Simulation summary

When Hf₂ZrVZn₂Ga₂ [C222] is calculated with WC (remark: doubtful: it includes the strain energy of another functional's geometry), the mixing energy relative to HfZrZnGa and HfVZnGa in the I4̄m2 structure is 26.15 meV/atom.